harmonic transition-state theory on rev-vdW-DF2 run on the reaction AlH(CH3)2* → Al(CH3)2* + H* on Al/Ni-terminated NiAl(110) precovered with 22.4 Ni per nm², 0.94 nm² cell (remark: this method missed its lab check on clean surfaces' barriers; the surface itself rearranges; the program warned about an electronic state; the layer rearranges into a higher form than its reference, and a lower one may exist; an adsorbed state may be short-lived; it may split as it lands) finished: log10(k1/s⁻¹), forward step, T = 200 °C = 12.4, log10(k1/s⁻¹), forward step, T = 300 °C = 12.6, log10(k1/s⁻¹), forward step, T = 400 °C = 12.6
harmonic transition-state theory on RPBE//rev-vdW-DF2 run on the reaction Mo(C6H6)2* → Mo(cyclo[CCHCHCHCHCH])(C6H6)* + H* on Si-terminated tetragonal MoSi2(112) (remark: the barrier may be too low, as DFT didn't follow the whole path; the barrier may be far too high, as the top wasn't joined to the reactant; no saddle, as the path falls straight to the products; the reactant is unbound in this method, so this means little) finished: log10(k1/s⁻¹), forward step, T = 200 °C = 7.3, log10(k1/s⁻¹), forward step, T = 300 °C = 8.3, log10(k1/s⁻¹), forward step, T = 400 °C = 8.9
harmonic transition-state theory on optB88-vdW//rev-vdW-DF2 run on CF2(ads) → CF(ads) + F(ads) on the Mo(110) surface (remark: the same calculation in rev-vdW-DF2 missed its lab check on barriers; no saddle, as the path falls straight to the products) finished: log10(k1/s⁻¹), forward step, T = 200 °C = 12.1, log10(k1/s⁻¹), forward step, T = 300 °C = 12.2, log10(k1/s⁻¹), forward step, T = 400 °C = 12.2, log10 kb (s⁻¹ per site, unit coverages) at 300 °C = -8.7
harmonic transition-state theory on r²SCAN+rVV10//rev-vdW-DF2 run on reaction Hf(CH3O)(MeCp)2(CH3)* → Hf(CH3O)(MeCp)2* + CH3* on Si-terminated HfSi(210) (axes b < c < a) (remark: the same calculation in rev-vdW-DF2 missed its lab check on barriers) finished: log10(k1/s⁻¹), forward step, T = 200 °C = 6.3, log10(k1/s⁻¹), forward step, T = 300 °C = 7.5, log10(k1/s⁻¹), forward step, T = 400 °C = 8.3, log10 kb (s⁻¹ per site, unit coverages) at 300 °C = 4.2, base-10 logarithm of the reactive sticking coefficient at 300 °C = 0.0
harmonic transition-state theory on RPBE//rev-vdW-DF2 run on reaction ZrCpCl* → ZrCl* + (Cp)* on Al-terminated D023-ZrAl3(110) (remark: a much lower path may exist; DFT didn't follow the whole path) finished: log10(k1/s⁻¹), forward step, T = 200 °C = -2.5, log10(k1/s⁻¹), forward step, T = 300 °C = 0.4, log10(k1/s⁻¹), forward step, T = 400 °C = 2.3, log10 kb (s⁻¹ per site, unit coverages) at 300 °C = 7.5
harmonic transition-state theory on optB88-vdW//rev-vdW-DF2 run on the reaction Al(CH3CH(CH2)CH3)(iPr-amd)* → Al(iPr-amd)* + CH3CH(CH2)CH3* on Al/Cu-terminated η2-CuAl(001) (axes b < c < a), iPr-amd: N,N'-diisopropylacetamidinate (remark: the same calculation in rev-vdW-DF2 missed its lab check on barriers) finished: log10(k1/s⁻¹), forward step, T = 200 °C = 5.8, log10(k1/s⁻¹), forward step, T = 300 °C = 7.6, log10(k1/s⁻¹), forward step, T = 400 °C = 8.8, log10 kb (s⁻¹ per site, unit coverages) at 300 °C = 10.1
harmonic transition-state theory on rev-vdW-DF2 run on reaction Al(C2H5)(hfac)* → Al(hfac)* + C2H5* on Al/Cu-terminated θ-CuAl2(101), hfac: hexafluoroacetylacetonate (remark: this method missed its lab check on barriers) finished: log10(k1/s⁻¹), forward step, T = 200 °C = 4.1, log10(k1/s⁻¹), forward step, T = 300 °C = 5.6, log10(k1/s⁻¹), forward step, T = 400 °C = 6.7, log10 kb (s⁻¹ per site, unit coverages) at 300 °C = 9.9
harmonic transition-state theory on optB88-vdW//rev-vdW-DF2 run on CH3C(O)2CHC(O)O(ads) → CH3C(O)2CC(O)O(ads) + H(ads) on the Rh(100) surface (remark: the same calculation in rev-vdW-DF2 missed its lab check on barriers) finished: log10(k1/s⁻¹), forward step, T = 200 °C = 4.5, log10(k1/s⁻¹), forward step, T = 300 °C = 6.2, log10(k1/s⁻¹), forward step, T = 400 °C = 7.4, log10 kb (s⁻¹ per site, unit coverages) at 300 °C = 6.1
harmonic transition-state theory on RPBE//rev-vdW-DF2 run on the reaction SiH3N(CH3)2* → N(CH3)2* + SiH3* on Si-terminated NbSi2(10-12) precovered with 16.3 F per nm², 1.53 nm² cell (remark: the surface itself rearranges; it may split as it lands; the layer has a lower arrangement that the search missed; a structure isn't fully relaxed; the layer rearranges into a higher form than its reference, and a lower one may exist; may include a further rebuilding of the surface; the barrier may be too low, as DFT didn't follow the whole path; may be too fast, as any rise to the separated fragments isn't counted) finished: log10(k1/s⁻¹), forward step, T = 200 °C = -15.5, log10(k1/s⁻¹), forward step, T = 300 °C = -10.7, log10(k1/s⁻¹), forward step, T = 400 °C = -7.3
harmonic transition-state theory on optB88-vdW//rev-vdW-DF2 run on surface reaction Ir(CH2CHCH2)3_ads → Ir(CH2CHCH2)2(CH2CHCH)_ads + H_ads on Ir(111) with 5.6 × 10¹⁴ cm⁻² of preadsorbed CO, 1.61 nm² cell (remark: the same calculation in rev-vdW-DF2 missed its lab check on clean surfaces' barriers; the barrier may be too high, as the path starts above the reactants' lowest state; may be too fast, as any rise to the separated fragments isn't counted) finished: log10(k1/s⁻¹), forward step, T = 200 °C = 4.6, log10(k1/s⁻¹), forward step, T = 300 °C = 6.0, log10(k1/s⁻¹), forward step, T = 400 °C = 7.0
harmonic transition-state theory on r²SCAN+rVV10//rev-vdW-DF2 run on SiCl3CH3(ads) → SiCl2CH3(ads) + Cl(ads) on the Co(0001) surface (remark: the same calculation in rev-vdW-DF2 missed its lab check on barriers; further bonds break past the saddle) finished: log10(k1/s⁻¹), forward step, T = 200 °C = 5.1, log10(k1/s⁻¹), forward step, T = 300 °C = 6.3, log10(k1/s⁻¹), forward step, T = 400 °C = 7.2, log10 kb (s⁻¹ per site, unit coverages) at 300 °C = -8.5, base-10 logarithm of the reactive sticking coefficient at 300 °C = -4.8
harmonic transition-state theory on rev-vdW-DF2 run on reaction Ni(CH2CHCH2)(Cp)* → Ni(CH2CCH2)(Cp)* + H* on Si-terminated NiSi2(111) precovered with 5.2 CH2CHCH2 per nm², 1.15 nm² cell (remark: this method missed its lab check on clean surfaces' barriers; the surface itself rearranges; the layer rearranges into a lower form than its reference; the layer has a lower arrangement that the search missed; counts from the reactant's rearranged layer; the top may be too high, as its layer is in a higher form than the reactant's; the search may have missed a lower arrangement of the layer; may be too fast, as any rise to the separated fragments isn't counted) finished: log10(k1/s⁻¹), forward step, T = 200 °C = -13.3, log10(k1/s⁻¹), forward step, T = 300 °C = -9.0, log10(k1/s⁻¹), forward step, T = 400 °C = -6.0
harmonic transition-state theory on rev-vdW-DF2 run on HCOOH* dissociating to HCO* + OH* on Ru(10-15) carrying 1.8 preadsorbed ethylbenzene per square nanometre, 1.69 nm² cell, PhEt: ethylbenzene (remark: this method missed its lab check on clean surfaces' barriers; an adsorbed state may be short-lived) finished: log10(k1/s⁻¹), forward step, T = 200 °C = 9.8, log10(k1/s⁻¹), forward step, T = 300 °C = 10.2, log10(k1/s⁻¹), forward step, T = 400 °C = 10.6
harmonic transition-state theory on RPBE//rev-vdW-DF2 run on reaction Hf(cyclo[CCHCHCHCH])(Cp)* → Hf(cyclo[CCHCHCHCH])* + (Cp)* on Hf/N-terminated HfN(100) (remark: DFT didn't follow the whole path) finished: log10(k1/s⁻¹), forward step, T = 200 °C = 0.4, log10(k1/s⁻¹), forward step, T = 300 °C = 2.5, log10(k1/s⁻¹), forward step, T = 400 °C = 4.1
harmonic transition-state theory on r²SCAN+rVV10//rev-vdW-DF2 run on reaction H2* → 2 H* on Si-terminated TaSi2(10-12) precovered with 9.2 Cl per nm², 1.53 nm² cell (remark: the same calculation in rev-vdW-DF2 missed its lab check on clean surfaces' barriers; the surface itself rearranges; the layer rearranges into a lower form than its reference; the layer has a lower arrangement that the search missed; counts from the reactant's rearranged layer; the top may be too high, as its layer is in a higher form than the reactant's; may include a further rebuilding of the surface; the layer is metastable; getting through the layer probably has a higher barrier) finished: log10(k1/s⁻¹), forward step, T = 200 °C = 6.4, log10(k1/s⁻¹), forward step, T = 300 °C = 6.9, log10(k1/s⁻¹), forward step, T = 400 °C = 7.2
harmonic transition-state theory on RPBE//rev-vdW-DF2 run on reaction TiCpCl2* → TiCl2* + (Cp)* on Si/Ti-terminated Ti5Si3(0001) (remark: the program warned about an electronic state; an adsorbate's ring lies on the surface, and has nearly left its metal) finished: log10(k1/s⁻¹), forward step, T = 200 °C = 5.1, log10(k1/s⁻¹), forward step, T = 300 °C = 6.4, log10(k1/s⁻¹), forward step, T = 400 °C = 7.4
harmonic transition-state theory on optB88-vdW//rev-vdW-DF2 run on SiH2Cl2* scission to SiHCl2* + H* on Si-terminated IrSi (011) (axis convention b < a < c) precovered by 7.6 Si nm⁻², 1.57 nm² cell (remark: the same calculation in rev-vdW-DF2 missed its lab check on clean surfaces' barriers) finished: log10(k1/s⁻¹), forward step, T = 200 °C = 9.8, log10(k1/s⁻¹), forward step, T = 300 °C = 10.2, log10(k1/s⁻¹), forward step, T = 400 °C = 10.4, base-10 logarithm of the reactive sticking coefficient at 300 °C = -1.5
harmonic transition-state theory on r²SCAN+rVV10//rev-vdW-DF2 run on the reaction Co(iPr-dad)2* → Co(CH3CH(CH3)NCHCNCH(CH3)CH3)(iPr-dad)* + H* on Si-terminated CoSi2(111) precovered with 16.1 Si per nm², 1.49 nm² cell, iPr-dad: 1,4-diisopropyl-1,4-diazabutadiene (remark: the same calculation in rev-vdW-DF2 missed its lab check on clean surfaces' barriers; the barrier may be too high, as the path starts above the reactants' lowest state; may be too fast, as any rise to the separated fragments isn't counted) finished: log10(k1/s⁻¹), forward step, T = 200 °C = 0.4, log10(k1/s⁻¹), forward step, T = 300 °C = 2.5, log10(k1/s⁻¹), forward step, T = 400 °C = 4.0, base-10 logarithm of the reactive sticking coefficient at 300 °C = -4.1
harmonic transition-state theory on optB88-vdW//rev-vdW-DF2 run on SiBr2I* → SiBr2* + I* on the Si/Ti-terminated C54-TiSi2(131) surface (lattice parameters a < b < c) (remark: the same calculation in rev-vdW-DF2 missed its lab check on barriers; a reactant or product has no intact minimum) finished: log10(k1/s⁻¹), forward step, T = 200 °C = 12.3, log10(k1/s⁻¹), forward step, T = 300 °C = 12.3, log10(k1/s⁻¹), forward step, T = 400 °C = 12.3
harmonic transition-state theory on rev-vdW-DF2 run on reaction Al(EtCp)Cl2* → AlCl2* + (EtCp)* on Al/Ir-terminated IrAl(110) (remark: this method missed its lab check on barriers; an adsorbate's ring lies on the surface, and has nearly left its metal) finished: log10(k1/s⁻¹), forward step, T = 200 °C = 7.2, log10(k1/s⁻¹), forward step, T = 300 °C = 8.4, log10(k1/s⁻¹), forward step, T = 400 °C = 9.3
harmonic transition-state theory on optB88-vdW//rev-vdW-DF2 run on the reaction Cu(P(CH3)3)(Cp)* → Cu(cyclo[CCHCHCHCH])(P(CH3)3)* + H* on Cu(111) (remark: the same calculation in rev-vdW-DF2 missed its lab check on barriers) finished: log10(k1/s⁻¹), forward step, T = 200 °C = -1.1, log10(k1/s⁻¹), forward step, T = 300 °C = 1.2, log10(k1/s⁻¹), forward step, T = 400 °C = 2.9, base-10 logarithm of the reactive sticking coefficient at 300 °C = -0.2
harmonic transition-state theory on r²SCAN+rVV10//rev-vdW-DF2 run on cyclo[CH2CH2CH2CH2CH]* → cyclo[CH2CH2CH2CHCH]* + H* on Al/Ru-terminated RuAl(110) (remark: the same calculation in rev-vdW-DF2 missed its lab check on barriers; the slab's lower magnetic state isn't used) finished: log10(k1/s⁻¹), forward step, T = 200 °C = 13.0, log10(k1/s⁻¹), forward step, T = 300 °C = 13.1, log10(k1/s⁻¹), forward step, T = 400 °C = 13.1, log10 kb (s⁻¹ per site, unit coverages) at 300 °C = 8.0
harmonic transition-state theory on r²SCAN+rVV10//rev-vdW-DF2 run on decomposition of adsorbed Al(CH3)F2 to adsorbed AlF2 and adsorbed CH3 on the Pt(111) surface (remark: the same calculation in rev-vdW-DF2 missed its lab check on barriers; a bond is so stretched that an adsorbate may be little more than its pieces) finished: log10(k1/s⁻¹), forward step, T = 200 °C = 11.6, log10(k1/s⁻¹), forward step, T = 300 °C = 11.8, log10(k1/s⁻¹), forward step, T = 400 °C = 11.9
harmonic transition-state theory on rev-vdW-DF2 run on reaction SiH3Cl* → SiH2Cl* + H* on Si-terminated MnP-type RhSi(011) (axes b < a < c) precovered with 12.6 Si per nm², 1.58 nm² cell (remark: this method missed its lab check on clean surfaces' barriers; the search may have missed a lower arrangement of the layer) finished: log10(k1/s⁻¹), forward step, T = 200 °C = 8.1, log10(k1/s⁻¹), forward step, T = 300 °C = 8.7, log10(k1/s⁻¹), forward step, T = 400 °C = 9.1, log10 kb (s⁻¹ per site, unit coverages) at 300 °C = 2.9, base-10 logarithm of the reactive sticking coefficient at 300 °C = -3.5